Calculated properties

| Formula | Symmetry | Case | Functional | Theoretical band gap [eV] |
|---|---|---|---|---|
| CaCo2Si2 | I4/mmm | biaxially strained by +2.4% in the (001) plane | BEEF-vdW | 0.00 |